BIT (Bi4Ti3O12) (space group R3) by r2SCAN => theoretical density 7.93 g/cc, formation energy ΔE_cp relative to the most competing phases 53 meV/atom, cohesion energy 5.25 eV/atom [experiment: Bi4Ti3O12 (phase not stated): density 7.8 g/cm³ (single crystal, pycnometric)]
CsMo4S8 (space group P-1) by r²SCAN+rVV10 => signed spin polarisation of the current (majority +, minority −) 0.0 %, root-mean-square Fermi speed ⟨v_F²⟩^(1/2) 3.51 10⁵ m/s, smallest principal value of the plasma frequency tensor 0.17 eV, resistivity–MFP product 90.0 10⁻¹⁶ Ω m², resistivity times electron mean free path along the axis where the product is smallest 31.5 10⁻¹⁶ Ω m², maximum plasma frequency 2.37 eV